Within HISS, the (010) surface of Sc5PS4 in Immm (10.3 Å film) is found to have a calculated band gap of 0.00 eV.
AgBi3O4Br2 in Amm2 was studied in r²SCAN (remark: doubtful), where its hole eff. mass (directional harmonic avg.) equals 4.178 m_e.
Iodine at the sulfur position (site 1 of 2) in Zn3S2Te in P3m1 (x_I = 5.56%) was studied in HSE, where its calculated maximum gap around the Fermi energy equals 1.166 eV and its calculated gap between the highest occupied and lowest unoccupied levels equals 0.000 eV.
Within HSE, the (101) surface of ZrTa2Al4 in I4/mmm (12.6 Å thick film) is found to have a calculated band gap of 0.00 eV.
Within PBEsol+DMFT, MoInO4 in Cmmm is found to have a calculated band gap of 0.56 eV.
The (100) surface of CaPdBi in Pnma (3.7 Å thick film) was studied in r²SCAN, where its surface energy equals 0.80 J/m2.
Cerium at the strontium position in K2NiF4-type strontium orthotitanate (1 out of 10) was studied in r²SCAN, where its substitution energy E_sub equals -0.61 eV.
An ultrathin sheet of Hf2NbTe2 in I4/mmm (layer number N = 1) was studied in r²SCAN+D3(BJ), where its E_vac − EF equals 3.95 eV.
Within GGA-PBEsol, Ba2MnTe3 in Pnma (remark: not the ground state) is found to have a largest local spin magnetic moment μ_spin of 4.204 Bohr magnetons.
A (100) film of ScNiC2 (about 8 Å thick, with Cu for the outermost Ni) was studied in HSE, where its E_vac − EF equals 4.03 eV.
The (010) surface of PdCu4 in C2/m (7.3 Å thick film) was studied in HSE, where its E_vac − EF equals 4.42 eV.
The (11-20) surface of SrZnBiH in P3m1 (11.2 Å thick film) was studied in HSE, where its separation of the film's two opposite outermost atomic planes equals 11.11 angstrom and its shortest nearest-neighbor distance equals 1.631 angstrom.
Ti4AlSiN2 in P-6m2 was studied in HSE12s, where its calculated band gap equals 0.00 eV.
Selenium at the oxygen position (site 2 of 2) in Ta2VO6 in P42/mnm (1 out of 24) was studied in r²SCAN+rVV10 (remark: not the ground state), where its net spin magnetization integrated over the cell equals 12 Bohr magnetons and its largest local spin magnetic moment μ_spin equals 2.283 Bohr magnetons.
Within r²SCAN+SOC, Au3SnSb2 in Fmmm is found to have a DOS near EF (about ±0.4 eV) of 0.398 states/eV per atom.
Within GGA-PBEsol, ordered LaP0.25As0.25Sb0.5 in P2/m is found to have a DOS near EF (about ±0.4 eV) of 0.232 states/eV per atom.
Within HSE, the neutral yttrium vacancy in LaYSeS in R3m (calculated in a cell of 28 atoms) is found to have a DOS near EF (about ±0.4 eV) of 0.339 states/eV per atom.
HfSn4SSe9 in Cm was studied in r²SCAN+D3(BJ)-ATM+SOC (remark: doubtful: it includes the strain energy of another functional's geometry), where its formation energy equals -0.64 eV atom⁻¹.
Within HSE, a neutral La-on-Ga antisite in LaScGa2 in P4/mmm (32-atom cell) is found to have a DOS near EF (about ±0.4 eV) of 0.528 states/eV per atom.
Within GGA-PBEsol, a (001) slab of Pd3AuSn (ca. 9 Å thick, in the ordered crystal's own setting, outermost Sn sites occupied by In) is found to have a mean nearest-neighbour (NN) spacing of 2.724 angstrom, a thickness t measured between outermost atomic centres of 7.037 angstrom and a distance from a substituent to the closest unsubstituted atom of the slab of 2.760 angstrom.
An ultrathin sheet of tin(II) bromide in P-3m1 (2-layer) was studied in HSEsol, where its calculated band gap equals 2.73 eV. Measurements on bulk SnBr2 (Pnma) find a band gap of 3.4 eV.
ordered SrYAuSe1.5S1.5 in Pm was studied in HSE, where its average volume per atom equals 25.1 Å^3/atom.
In3Al2GaAs3Sb3 in P31m was studied in r²SCAN, where its formation energy equals -0.33 eV atom⁻¹.
Within r²SCAN+D3(BJ)-ATM, the (11-20) surface of ordered Cd0.6Hg0.2Zn0.2S in R3m (8.1 Å thick film) is found to have an E_vac − E_CBM of 4.29 eV.